## ScMgGe [No. 194]
SCAN results
remark: doubtful: it includes the strain energy of another functional's geometry
energy of formation: -0.51 eV/atom

## TiMoSi [No. 109]
PBEsol results
energy of formation: 0.14 eV/atom